First-principles data

1. cubic Cr4 Ge1 S8 [F-43m, #216], temperature: 300, mass of: Ge, mass: 28.1: Boltzmann equation in r2SCAN, with Ge's mass set to 28.1 average frequency-normalised phonon broadening at 300 K from Boltzmann transport in r2SCAN with a modified mass for one element 0.59 %, relative coherence contribution to the lattice thermal conductivity at 300 K (BTE, r2SCAN, one element's mass changed) 1.33 %, relative weight of four-phonon processes in the scattering of heat-conducting phonons at 300 K after changing the mass of one atomic species (r2SCAN Boltzmann transport) 2.5 %, phonon MFP at 50% κ_L accumulation at 300 K from the r2SCAN BTE with the atomic mass of one element modified 145.6 nm
2. orthorhombic As1 Hf1 Te1 [Immm, #71], temperature: 300, mass of: As, mass: 150.0: Boltzmann equation in r2SCAN, with As's mass set to 150 average frequency-normalised phonon broadening at 300 K from Boltzmann transport in r2SCAN with a modified mass for one element 0.31 %, relative coherence contribution to the lattice thermal conductivity at 300 K (BTE, r2SCAN, one element's mass changed) 0.84 %, relative weight of four-phonon processes in the scattering of heat-conducting phonons at 300 K after changing the mass of one atomic species (r2SCAN Boltzmann transport) 10.0 %, phonon MFP at 50% κ_L accumulation at 300 K from the r2SCAN BTE with the atomic mass of one element modified 35.9 nm
3. monoclinic As2 Gd3 Te1 [C2/m, #12], temperature: 300, mass of: Te, mass: 74.9: Boltzmann equation in r2SCAN, with Te's mass set to 74.9 average frequency-normalised phonon broadening at 300 K from Boltzmann transport in r2SCAN with a modified mass for one element 0.65 %, relative coherence contribution to the lattice thermal conductivity at 300 K (BTE, r2SCAN, one element's mass changed) 1.66 %, relative weight of four-phonon processes in the scattering of heat-conducting phonons at 300 K after changing the mass of one atomic species (r2SCAN Boltzmann transport) 5.7 %, phonon MFP at 50% κ_L accumulation at 300 K from the r2SCAN BTE with the atomic mass of one element modified 94.8 nm
4. orthorhombic K2 Mn1 Se2 [Ibam, #72], temperature: 300, mass of: K, mass: 87.6: Boltzmann equation in r2SCAN+rVV10, with K's mass set to 87.6 average frequency-normalised phonon broadening at 300 K from Boltzmann transport in r2SCAN with a modified mass for one element 2.96 %, relative coherence contribution to the lattice thermal conductivity at 300 K (BTE, r2SCAN, one element's mass changed) 10.59 %, relative weight of four-phonon processes in the scattering of heat-conducting phonons at 300 K after changing the mass of one atomic species (r2SCAN Boltzmann transport) 14.1 %, phonon MFP at 50% κ_L accumulation at 300 K from the r2SCAN BTE with the atomic mass of one element modified 12.3 nm
5. hexagonal gadolinium indate, temperature: 300, mass of: In, mass: 27.0: Boltzmann equation in r2SCAN, with In's mass set to 27 average frequency-normalised phonon broadening at 300 K from Boltzmann transport in r2SCAN with a modified mass for one element 1.70 %, relative coherence contribution to the lattice thermal conductivity at 300 K (BTE, r2SCAN, one element's mass changed) 5.81 %, relative weight of four-phonon processes in the scattering of heat-conducting phonons at 300 K after changing the mass of one atomic species (r2SCAN Boltzmann transport) 3.1 %, phonon MFP at 50% κ_L accumulation at 300 K from the r2SCAN BTE with the atomic mass of one element modified 130.6 nm
6. RaMn2P2 [I4/mmm], temperature: 300, mass of: P, mass: 74.9: Boltzmann equation in r2SCAN, with P's mass set to 74.9 average frequency-normalised phonon broadening at 300 K from Boltzmann transport in r2SCAN with a modified mass for one element 1.00 %, relative coherence contribution to the lattice thermal conductivity at 300 K (BTE, r2SCAN, one element's mass changed) 1.05 %, relative weight of four-phonon processes in the scattering of heat-conducting phonons at 300 K after changing the mass of one atomic species (r2SCAN Boltzmann transport) 10.1 %, phonon MFP at 50% κ_L accumulation at 300 K from the r2SCAN BTE with the atomic mass of one element modified 18.5 nm
7. Hg2CdTe2S [Cmc21], temperature: 300, mass of: Hg, mass: 112.4: Boltzmann equation in r2SCAN+rVV10, with Hg's mass set to 112.4 average frequency-normalised phonon broadening at 300 K from Boltzmann transport in r2SCAN with a modified mass for one element 9.43 %
8. cubic ordered Hg0.75Cd0.25Te [P-43m, #215], temperature: 300, mass of: Cd, mass: 200.6: Boltzmann equation in r2SCAN, with Cd's mass set to 200.6 average frequency-normalised phonon broadening at 300 K from Boltzmann transport in r2SCAN with a modified mass for one element 5.19 %, relative coherence contribution to the lattice thermal conductivity at 300 K (BTE, r2SCAN, one element's mass changed) 8.51 %, relative weight of four-phonon processes in the scattering of heat-conducting phonons at 300 K after changing the mass of one atomic species (r2SCAN Boltzmann transport) 49.9 %, phonon MFP at 50% κ_L accumulation at 300 K from the r2SCAN BTE with the atomic mass of one element modified 21.6 nm
9. Y5AgTe4 [I4/m], temperature: 300, mass of: Ag, mass: 63.5: Boltzmann equation in r2SCAN+rVV10, with Ag's mass set to 63.5 average frequency-normalised phonon broadening at 300 K from Boltzmann transport in r2SCAN with a modified mass for one element 0.95 %, relative coherence contribution to the lattice thermal conductivity at 300 K (BTE, r2SCAN, one element's mass changed) 2.69 %, relative weight of four-phonon processes in the scattering of heat-conducting phonons at 300 K after changing the mass of one atomic species (r2SCAN Boltzmann transport) 13.4 %, phonon MFP at 50% κ_L accumulation at 300 K from the r2SCAN BTE with the atomic mass of one element modified 30.9 nm
10. tetragonal As4 Ge1 Hg1 In2 [I-42m, #121], temperature: 300, mass of: Hg, mass: 112.4: Boltzmann equation in r2SCAN+rVV10, with Hg's mass set to 112.4 average frequency-normalised phonon broadening at 300 K from Boltzmann transport in r2SCAN with a modified mass for one element 1.86 %, relative coherence contribution to the lattice thermal conductivity at 300 K (BTE, r2SCAN, one element's mass changed) 2.10 %, relative weight of four-phonon processes in the scattering of heat-conducting phonons at 300 K after changing the mass of one atomic species (r2SCAN Boltzmann transport) 24.8 %, phonon MFP at 50% κ_L accumulation at 300 K from the r2SCAN BTE with the atomic mass of one element modified 131.6 nm
11. tetragonal Ag1 Gd1 Te2 [P-42_1m, #113], temperature: 300, grain: 20, mass of: Ag, mass: 197.0: Boltzmann equation in r2SCAN, with Ag's mass set to 197 average frequency-normalised phonon broadening at 300 K from Boltzmann transport in r2SCAN with a modified mass for one element 6.04 %, relative coherence contribution to the lattice thermal conductivity at 300 K (BTE, r2SCAN, one element's mass changed) 17.89 %, relative weight of four-phonon processes in the scattering of heat-conducting phonons at 300 K after changing the mass of one atomic species (r2SCAN Boltzmann transport) 13.1 %, phonon MFP at 50% κ_L accumulation at 300 K from the r2SCAN BTE with the atomic mass of one element modified 18.7 nm
12. monoclinic As1 Ge2 Hg2 P3 [C2, #5], temperature: 300, mass of: Hg, mass: 24.3: Boltzmann equation in r2SCAN, with Hg's mass set to 24.3 average frequency-normalised phonon broadening at 300 K from Boltzmann transport in r2SCAN with a modified mass for one element 2.40 %, relative coherence contribution to the lattice thermal conductivity at 300 K (BTE, r2SCAN, one element's mass changed) 2.00 %, relative weight of four-phonon processes in the scattering of heat-conducting phonons at 300 K after changing the mass of one atomic species (r2SCAN Boltzmann transport) 16.0 %, phonon MFP at 50% κ_L accumulation at 300 K from the r2SCAN BTE with the atomic mass of one element modified 97.8 nm
13. orthorhombic Co1 O6 Pt3 [Cmmm, #65], temperature: 300, mass of: Co, mass: 236.0: Boltzmann equation in r2SCAN, with Co's mass set to 236 average frequency-normalised phonon broadening at 300 K from Boltzmann transport in r2SCAN with a modified mass for one element 0.96 %, relative coherence contribution to the lattice thermal conductivity at 300 K (BTE, r2SCAN, one element's mass changed) 1.08 %, relative weight of four-phonon processes in the scattering of heat-conducting phonons at 300 K after changing the mass of one atomic species (r2SCAN Boltzmann transport) 7.7 %, phonon MFP at 50% κ_L accumulation at 300 K from the r2SCAN BTE with the atomic mass of one element modified 31.5 nm
14. tetragonal Cd3 Mn1 Te4 [I-42m, #121], temperature: 300, mass of: Mn, mass: 112.4: Boltzmann equation in r2SCAN, with Mn's mass set to 112.4 average frequency-normalised phonon broadening at 300 K from Boltzmann transport in r2SCAN with a modified mass for one element 2.24 %, relative coherence contribution to the lattice thermal conductivity at 300 K (BTE, r2SCAN, one element's mass changed) 2.33 %, relative weight of four-phonon processes in the scattering of heat-conducting phonons at 300 K after changing the mass of one atomic species (r2SCAN Boltzmann transport) 28.8 %, phonon MFP at 50% κ_L accumulation at 300 K from the r2SCAN BTE with the atomic mass of one element modified 169.9 nm
15. hexagonal C1 Ga1 Hf2 [P6_3/mmc, #194], temperature: 300, mass of: Ga, mass: 7.0: Boltzmann equation in r2SCAN+rVV10, with Ga's mass set to 7 average frequency-normalised phonon broadening at 300 K from Boltzmann transport in r2SCAN with a modified mass for one element 0.53 %, relative coherence contribution to the lattice thermal conductivity at 300 K (BTE, r2SCAN, one element's mass changed) 0.17 %, relative weight of four-phonon processes in the scattering of heat-conducting phonons at 300 K after changing the mass of one atomic species (r2SCAN Boltzmann transport) 12.1 %, phonon MFP at 50% κ_L accumulation at 300 K from the r2SCAN BTE with the atomic mass of one element modified 146.6 nm
16. MgHg2Se3 [Imm2], temperature: 300, grain: 20, mass of: Hg, mass: 112.4: Boltzmann equation in r2SCAN, with Hg's mass set to 112.4 average frequency-normalised phonon broadening at 300 K from Boltzmann transport in r2SCAN with a modified mass for one element 8.66 %
17. monoclinic In1 O5 V2 [C2/c, #15], temperature: 300, grain: 50, mass of: In, mass: 51.0: Boltzmann equation in r2SCAN, with In's mass set to 51 average frequency-normalised phonon broadening at 300 K from Boltzmann transport in r2SCAN with a modified mass for one element 2.05 %, relative coherence contribution to the lattice thermal conductivity at 300 K (BTE, r2SCAN, one element's mass changed) 8.52 %, relative weight of four-phonon processes in the scattering of heat-conducting phonons at 300 K after changing the mass of one atomic species (r2SCAN Boltzmann transport) 4.1 %, phonon MFP at 50% κ_L accumulation at 300 K from the r2SCAN BTE with the atomic mass of one element modified 28.5 nm